At the DFT (r2SCAN) level, CaMg₂Pd₂ (I4/mmm) shows a width of the hyperbolic range of photon energy of 0.00 eV, a chroma C* of 10, a lightness L* of 86, a redness a* of 2, a yellowness b* of 10 and a least plasma energy over polarisations of 5.29 eV.

According to DFT (r2SCAN), B₂BeW₂ (Immm) has a width of the hyperbolic range of photon energy of 0.00 eV, a chroma C* of 5, a lightness L* of 78, a redness a* of 0.00, a yellowness b* of 5 and a least plasma energy over polarisations of 5.21 eV.

At the DFT (r2SCAN) level, Ni₂ScZr₃ (Fmm2) shows a width of the hyperbolic range of photon energy of 0.00 eV, a chroma C* of 4, a lightness L* of 81, a redness a* of 2, a yellowness b* of 4 and a least plasma energy over polarisations of 2.55 eV.

According to DFT (r2SCAN), PtTlPb (F-43m) has a width of the hyperbolic range of photon energy of 0.00 eV, a chroma C* of 9, a lightness L* of 91, a redness a* of -3, a yellowness b* of 9 and a least plasma energy over polarisations of 6.35 eV.

At the DFT (r2SCAN) level, Rh₃Se₈ (R-3) shows a width of the hyperbolic range of photon energy of 0.23 eV, a chroma C* of 4, a lightness L* of 74, a redness a* of -4, a yellowness b* of 1 and a least plasma energy over polarisations of 1.07 eV.

At the DFT (r2SCAN) level, Pt3Ga5Si (P3m1) shows a width of the hyperbolic range of photon energy of 0.00 eV, a chroma C* of 29, a lightness L* of 84, a redness a* of 4, a yellowness b* of 29 and a least plasma energy over polarisations of 5.82 eV.

At the r2SCAN+rVV10 level, AlScTe (P4/nmm) shows a width of the hyperbolic range of photon energy of 0.00 eV, a chroma C* of 5, a lightness L* of 70, a redness a* of 0.00, a yellowness b* of -5 and a least plasma energy over polarisations of 3.12 eV.

According to DFT (r2SCAN), BaSn₂Zn₂ (P4/nmm) has a width of the hyperbolic range of photon energy of 0.32 eV, a chroma C* of 3, a lightness L* of 79, a redness a* of -2, a yellowness b* of -3 and a least plasma energy over polarisations of 1.88 eV.

At the DFT (r2SCAN) level, NbS₄Si (P-3m1) shows a width of the hyperbolic range of photon energy of 0.44 eV, a chroma C* of 7, a lightness L* of 47, a redness a* of 1, a yellowness b* of -7 and a least plasma energy over polarisations of 0.19 eV.

According to DFT (r2SCAN), TlIrO3 (R-3) has a width of the hyperbolic range of photon energy of 0.00 eV, a chroma C* of 11, a lightness L* of 50, a redness a* of 11, a yellowness b* of -2 and a least plasma energy over polarisations of 0.41 eV.

According to DFT (r2SCAN), InSrTl₂ (P4/mmm) has a width of the hyperbolic range of photon energy of 0.00 eV, a chroma C* of 4, a lightness L* of 93, a redness a* of -1, a yellowness b* of 3 and a least plasma energy over polarisations of 7.26 eV.

According to DFT (r2SCAN), ScSn (I4₁/amd) has a width of the hyperbolic range of photon energy of 0.00 eV, a chroma C* of 2, a lightness L* of 78, a redness a* of 0.00, a yellowness b* of -2 and a least plasma energy over polarisations of 2.77 eV.